Computed values

amorphous oxide of In and Ga in the atomic ratio 1:1, In atom (bonded to 6 O; 2.71 Å from the defect) at interstitial H (charge -1; as a hydroxyl; nearest metals In at 2.6 Å, In at 2.7 Å, Ga at 2.8 Å, In at 2.8 Å and In at 3.0 Å) by LAK on r2SCAN geometries (remark: such values missed their lab check, which had only other elements; a learned potential made the glass; the structure isn't a minimum in HSE06; metals trap two of the electrons, and in HSE06 such forms are almost never as stable as charge +1; includes a lasting rearrangement of the glass; the sign means little, as η is near 1) => quadrupole coupling C_Q of ¹¹⁵In 225 MHz
B substituting for Si at the coincidence interface of Si-terminated NiSi2(111) with Ti-terminated TiN(111), lowest-energy site, one solute atom per 0.88 nm², 7:12 surface unit cell match, twist angle 10.9°, TiN strain -2.8% and -2.8% by r2SCAN (remark: an idealized interface, with no sites tried inside the TiN) => shortest B-Ni distance from the solute 2.10 Å, shortest B-Si distance from the solute 2.12 Å, shortest B-Ti distance from the solute 2.28 Å, Bader charge of the B solute -1.09 e, Hirshfeld magnetic moment of the B solute 0.00 μB, Voronoi volume of the B solute 11.9 Å³
zinc-blende gallium phosphide, interstitial As atom, in the lowest-lying minimum on its diffusion path by PBEsol (remark: a rival form or path lies close; not checked against measurements) => lowest principal value of the elastic dipole (positive if it expands the crystal) (charge -1, Fermi level at the valence band top) 9.2 eV, middle principal value of the elastic dipole (positive if it expands the crystal) (charge -1, Fermi level at the valence band top) 12.5 eV, highest principal value of the elastic dipole (positive if it expands the crystal) (charge -1, Fermi level at the valence band top) 18.0 eV
ytterbium substituted on the hafnium site at the 180° domain wall on (010) in ferroelectric Pca2_1 Hf0.5Zr0.5O2, sign change of the tetragonal order parameter at a locally Pbca wall, polar sheets in register, layer-by-layer cation order along c, charge -1 defect at (x, y, z) = (0, 0, 0) of the nonpolar parent cell, one every 53 Å² of wall, O crosses the metal plane during wall migration by HSE06 on r2SCAN+rVV10 geometries (remark: not checked against measurements; uncorrected for its images' field, which can attract the wall) => barrier for the wall to step through the defect (easier direction) 0.966 eV, barrier for the wall to step through the defect (harder direction) 0.985 eV, highest overall climb for the wall to pass the defect (easier direction) 0.966 eV, highest overall climb for the wall to pass the defect (harder direction) 0.985 eV
the gas-phase ion-pair formation e⁻ + IrCp(C2H4)(CO) → IrCp(CO)⁻ + C2H4⁺ + e⁻ by PBE0-D3(BJ)//ωB97X-D3(BJ) (remark: not checked against measurements) => thermochemical threshold energy at 0 K 11.36 eV
BN (F-43m), C on N's site, charge -1, no free-carrier scattering, 1e20 defects/cm³ by r2SCAN + T-matrix and Boltzmann transport (remark: this method missed its lab check on dopants that give free carriers; the defect's scattering is probably a little low) => mean phonon-defect scattering rate (3 THz) 0.0015 ns⁻¹, mean phonon-defect scattering rate (4 THz) 0.0053 ns⁻¹, mean phonon-defect scattering rate (6 THz) 0.032 ns⁻¹, mean phonon-defect scattering rate (8 THz) 0.10 ns⁻¹, mean phonon-defect scattering rate (12 THz) 0.41 ns⁻¹, mean phonon-defect scattering rate (16 THz) 1.5 ns⁻¹
gold (Au) (Fm-3m), S substituting for Au at the unstable stacking fault for 1/6[11-2] slip on (111) by r2SCAN (remark: not checked against measurements; a lower structure may be missing) => segregation energy (on the site nearest the fault plane, negative if bound) -0.133 eV, change in the fault energy per 1% of sites (estimated for a dilute random solution) -5.0 mJ/m²
elementary step SiCl2* → SiCl* + Cl* on the Si-terminated (011) surface of PtSi (axes b < a < c) by harmonic transition-state theory on RPBE//rev-vdW-DF2 => log10 of the forward rate constant in s⁻¹ (200 °C) 7.9, log10 of the forward rate constant in s⁻¹ (300 °C) 8.7, log10 of the forward rate constant in s⁻¹ (400 °C) 9.3, log10 of the backward rate constant in s⁻¹ (300 °C, per site at unit coverages) 4.0, log10 of the reaction probability per collision from the gas (300 °C) 0.0
CH2OH* → CH2* + OH* on Si-terminated CoSi2(111) by harmonic transition-state theory on optB88-vdW//rev-vdW-DF2 (remark: the same calculation in rev-vdW-DF2 missed its lab check on barriers) => log10 of the forward rate constant in s⁻¹ (200 °C) 8.7, log10 of the forward rate constant in s⁻¹ (300 °C) 9.3, log10 of the forward rate constant in s⁻¹ (400 °C) 9.7, log10 of the backward rate constant in s⁻¹ (300 °C, per site at unit coverages) -0.8
gaseous Nb(O)H, name: hydridooxoniobium by ωB97M-V//ωB97X-D3(BJ) => Nb 4d share of the orbital emptied by vertical ionization 52 %, Nb 5s share of the orbital emptied by vertical ionization 38 %, share of the orbital emptied by vertical ionization that lies outside the free atoms' occupied shells 6 %, root-mean-square radius of the orbital emptied by vertical ionization 1.6 Å
BuNH2 adsorbed on bare Ru(0001), 0.99 intact molecules per nm² by r2SCAN+rVV10 => net Bader charge on the adsorbate 0.09 e, work function change on adsorption -1.30 eV
amorphous Ta2O5 with 4.7 OH per 100 Å² of surface, reaction O-H* + MoCl5 → O-MoCl4* + HCl at a full inhibitor layer of acetylacetone (enol) (bound by Hacac + OH* → C5H7O2* + H2O; 3.1 per nm²), 10 Pa gas pressure, 1.27 nm² cell by transition-state theory on optB88-vdW//r2SCAN+rVV10 (remark: not checked against measurements; one patch of a glass that a learned potential made; the slab has a lower form; with estimated vibrations) => log10 of the net rate per site in s⁻¹, ignoring competing reactions (250 °C) -1.9, log10 of the net rate per site in s⁻¹, ignoring competing reactions (400 °C) -1.5, log10 of the net rate per site in s⁻¹, ignoring competing reactions (550 °C) -1.3
am-InGaZnO4, H atom (neighbours Zn at 1.59 Å (which has 3 O), Zn at 1.74 Å (4 O); nearest O at 2.42 and 2.57 Å) at interstitial H (charge -1; as H on metal; nearest metals Zn at 1.6 Å, Zn at 1.7 Å, Ga at 2.5 Å, Ga at 2.8 Å and In at 3.5 Å) by HSE06 on r2SCAN geometries (remark: such values missed their lab check, which had only other elements; a learned potential made the glass; usually not the lowest form at this charge; includes a lasting rearrangement of the glass) => quadrupole coupling C_Q of ²H 0.072 MHz, field-gradient asymmetry η 0.34
gaseous BClI2, name: chlorodiiodoborane by ωB97M-V//ωB97X-D3(BJ) => change in the cation's energy on relaxing from the neutral's geometry (the cation is rearranged) -0.31 eV, change in the anion's energy on relaxing from the neutral's geometry -0.38 eV
PZT 50/50 (Pb2ZrTiO6) (R3m), La on the Pb site, 3a site, CN = 9 (O), d_avg = 2.77 Å by HSE06 (remark: less sure for a partly filled d or f shell; a lower state may be missing; the host's gap is unsure; this method missed its lab check) => transition level above valence band (+1/0) 3.28 eV, transition level below conduction band (+1/0) 0.65 eV
α-quartz SiO2(0001) surface with a geminal silanol density of 9.7 nm⁻², ordered monolayer of the aminosilane C16H21NSi (O-H* + R-SiMe2(NMe2) → O-SiMe2R* + HNMe2, R = biphenyl-4-yl), surface density 1.95 molecules per nm², 2 in each cell by rev-vdW-DF2 (remark: this kind of calculation missed its lab check; such changes were mostly too negative) => change in work function on coating (the step in the vacuum level, with no band bending) -0.79 eV